Calculated properties

## Q³ α-cristobalite SiO₂(101) surface (4.9 SiOH nm⁻²), band of the O-H stretch of OH bonded to Hf (the 3rd highest in wavenumber of 3 such; one mode per cell) at the reacting site before the step Hf-O-H* + SiH3(NiPr2) → Hf-O-SiH3* + HNiPr2 (earlier: HfCl4 binds at O-H and loses Cl as HCl, then H2O replaces the grafted group's Cl with OH, releasing HCl (three times)), slab model with a cell area of 1.6 nm²
r2SCAN+rVV10 results
remark: such values missed their lab check in r2SCAN+rVV10
harmonic wavenumber: 3807 cm-1
anharmonic wavenumber (Morse estimate): 3623 cm-1
harmonic wavenumber with D in place of H: 2771 cm-1